At the DFT (r2SCAN) level, V2O5 [Ama2] shows an elongation of the equilibrium shape of 1.01.

At the RPA, on RPBE's structures level, GaAg5Pt3(0001) [P-3m1] (sites: 1) shows an adsorption energy of O in the RPA of 2.02 eV, an adsorption energy of OH in the RPA of 0.61 eV and an adsorption energy of O less that of OH in the RPA of 1.41 eV.

At the DFT (r2SCAN) level, GaNi7(111) [Fm-3m] shows a surface energy of 1.94 J/m2.

According to DFT (r2SCAN), Si2BP [I-42d] has a formation energy of -0.20 eV/atom.

According to DFT (r2SCAN), Cu2Mg3(110) [P4_132] has a work function of 3.53 eV.

At the r2SCAN+rVV10 level, Ge5Se6 [C2/m] shows a formation energy of -0.17 eV/atom.

At the DFT (r2SCAN) level, AlGaPtYb [Pnma] shows a net magnetic moment of 0.00 μB/atom.

At the DFT (r2SCAN) level, Al2Fe3CO2 [P-3m1] shows a volume of 10.6 Å³/atom.

According to DFT (r2SCAN), TaHfSi(001) [I4/mmm] has a work function of 3.23 eV.

According to an optimally tuned hybrid with spin-orbit coupling, Be3MgPo2Te2 [P3m1] has a computed band gap of 1.37 eV.

According to learned potential, on a structure that it relaxed and DFT didn't, AlZrRu2(110) [Fm-3m] has an adsorption energy of CO by a learned potential, on a structure that it relaxed and DFT didn't of -2.00 eV.

At the rev-vdW-DF2 level, PdTa7Te [P4/nmm] shows a volume of 18.7 Å³/atom.